crystal  space group  case  theory  result
Mg$_{3}$SbN  Pm-3m, no. 221  (110) surface, a half layer of Mg termination above MgSbN  r2SCAN meta-GGA  direction-averaged surface stress (tensile positive) -0.4 N/m
RhAg$_{2}$Cl$_{6}$  R-3, no. 148  -  r2SCAN+rVV10  computed insulating-spin bandgap 1.90 eV
IrAg$_{2}$CaF$_{8}$  P2/m, no. 10  (10-1) surface, 2 F termination above F  r2SCAN meta-GGA  E$_{vac}$ − E$_{F}$ 6.6 eV
AgIn5Se8  P-42m  F on Se's site, site 4n at 0.28 0.28 0.88  r2SCAN+rVV10 with HSE06 band edges  E(+1/0) - E$_{VBM}$ 1.17 eV; E$_{CBM}$ - E(+1/0) 0.02 eV